{"compound": "vacant N site close to the coherent, pseudomorphic Al0.25Ga0.75N/GaN(0001) interface", "system": "GaN (0001) Ga-face against Al0.25Ga0.75N, interface 1, 1.6 Å into GaN, site bonded to 4 Ga", "method": "r2SCAN", "remark": "one site in one model; one charge is only metastable; the same calculation in HSE06 missed its lab check", "E(+3/+2) − E_V, with E_V of GaN [eV]": -0.09, "E(+3/+1) − E_V, with E_V of GaN [eV]": -0.11, "E(+2/+1) − E_V, with E_V of GaN [eV]": -0.12, "E(+1/0) − E_V, with E_V of GaN [eV]": 2.41, "E(0/-1) − E_V, with E_V of GaN [eV]": 2.57}
{"compound": "H_i at the Si3N4/GaN interface for both polarities of GaN", "system": "0.0 Å into the amorphous Si3N4 from interface 2, the N face, (000-1), of GaN against Si3N4, bonded to 1 N at charge +1, bonded to 1 N at charge -1", "method": "r2SCAN", "remark": "one site in one model; one charge is only metastable; the defect moves or rebonds away from this site; the H stays a proton, with its electrons on the stack's own atoms; the same calculation in HSE06 missed its lab check", "E(+1/0) − E_V, with E_V of GaN [eV]": 2.62}
{"compound": "near-interfacial oxygen vacancy in the SiO2/GaN(1-100) system", "system": "a-SiO2 side, 0.7 Å from interface 2, local coordination 1 Ga + 1 Si", "method": "r2SCAN", "remark": "one site in one model; a metastable level in HSE06; not converged with the cell's size; the same calculation in HSE06 missed its lab check", "E(+2/+1) − E_V, with E_V of GaN [eV]": 1.23, "E(+1/0) − E_V, with E_V of GaN [eV]": 0.61}
{"compound": "an O vacancy near the interface of Al2O3 on GaN(0001)", "system": "0.8 Å into the amorphous Al2O3 from interface 1, the Ga face, (0001), of GaN against Al2O3", "method": "r2SCAN", "remark": "one site in one model; a metastable level in HSE06; the same calculation in HSE06 missed its lab check", "E(+1/0) − E_V, with E_V of GaN [eV]": 1.30}
{"compound": "vacant N site close to the coherent, pseudomorphic Al0.5Ga0.5N/GaN(0001) interface", "system": "6.2 Å deep in GaN from interface 2, the N-polar (000-1) face of GaN in contact with Al0.5Ga0.5N, 4-fold Ga coordinated", "method": "HSE06", "remark": "one site in one model; a metastable level; this method missed its lab check", "E(+3/+2) − E_V, with E_V of GaN [eV]": 0.50, "E_C − E_t (+3/+2, GaN) [eV]": 2.71, "E(+3/+2) − E_V, with E_V of Al0.5Ga0.5N [eV]": 0.72, "E_C − E_t (+3/+2, Al0.5Ga0.5N) [eV]": 3.42, "E(+2/+1) − E_V, with E_V of GaN [eV]": 0.41, "E_C − E_t (+2/+1, GaN) [eV]": 2.80}
{"compound": "interstitial H near the Al2SiO5/GaN(0001) interface", "system": "5.1 Å into the GaN from interface 2, the N face, (000-1), of GaN against Al2SiO5, bonded to 1 Ga + 1 N at charge +1, bonded to 3 Ga at charge -1", "method": "r2SCAN", "remark": "one site in one model; one charge is only metastable; the same calculation in HSE06 missed its lab check", "E(+1/0) − E_V, with E_V of GaN [eV]": 2.97}